* U2Ru2Ga intermetallic (P4/mbm, no. 127): PET-OMat-S (machine-learned potential) (remark: without LO-TO splitting) highest Γ-point phonon frequency 168 cm-1
* TiAuNiGa intermetallic (F-43m, no. 216): PET-OMat-S (machine-learned potential) (remark: without LO-TO splitting) highest Γ-point phonon frequency 195 cm-1
* GaCdPSe (R3m, no. 160): PBEsol (remark: without LO-TO splitting) highest Γ-point phonon frequency 323 cm-1
* C4H7BrINS2 (Cc, no. 9), at p = 3 GPa: PET-OMAD-S+D3(BJ) (machine-learned potential) (remark: without LO-TO splitting) highest Γ-point phonon frequency 3087 cm-1
* Hg2Ga3AlIn2 intermetallic (Immm, no. 71): PBEsol (remark: without LO-TO splitting) highest Γ-point phonon frequency 202 cm-1
* Cu7Pb intermetallic (I4/mmm, no. 139): r2SCAN (remark: without LO-TO splitting) highest Γ-point phonon frequency 226 cm-1
* TlSnBi intermetallic (R3m, no. 160): PET-OMat-S (machine-learned potential) (remark: without LO-TO splitting) highest Γ-point phonon frequency 118 cm-1
* ordered SnTe0.25S1.75 (P3m1, no. 156), (0001) in-plane biaxial strain of -1.5%: MACE-MPA-0+D3(BJ) (machine-learned potential) (remark: without LO-TO splitting) highest Γ-point phonon frequency 321 cm-1